First-principles data

When Si(Ge) in IrGe₂ (#225) (substituted fraction x = 1/16) is calculated with BLYP, the density of states within about 0.4 eV of the Fermi level is 0.431 states/eV per atom. When Al(Ni) in NiHfP₂ (#129) (substituted fraction x = 1/8) is calculated with PBEsol+DMFT, the largest lasting moment of a d shell in the paramagnet is 0.026 μB and the largest instantaneous moment of a d shell is 0.963 μB. When V(O)⁰ (site 4 of 4) in MgCrP₂O₇ (#5) (33-site supercell) is calculated with DFT (r2SCAN), the net spin moment of the cell is 12 μB and the largest spin moment on one atom is 3.359 μB. We ran DFT (r2SCAN) on Ti(Ga) in Ga₂Te₃ (#109) (substituted fraction x = 1/12) (remark: doubtful: the run may have ended in a false, metastable or unconverged electronic or spin state) and found that its substitution energy is -0.1 eV. When Bi(Sn) (site 2 of 2) in CaSn₄Se₅ (#71) (substituted fraction x = 1/12) is calculated with hybrid DFT (HSE06), the calculated gap between filled and empty levels is 0.000 eV. When the (101̄1) surface of Pd₂NiSn₄ (#166) (14.4-Å-thick slab) is calculated with rMS-RPBEl, the calculated band gap is 0.0 eV. When the (100) surface of VMoRu (P4/nmm) (7.5 Å film) is calculated with BEEF-vdW, the density of states within about 0.2 eV of the Fermi level is 0.994 states/eV per atom. We ran DFT (r2SCAN) on Cu substituting for Au in LaAuSi (P63/mmc) (25% Cu) and found that its density of states within about 0.4 eV of the Fermi level is 0.496 states/eV per atom.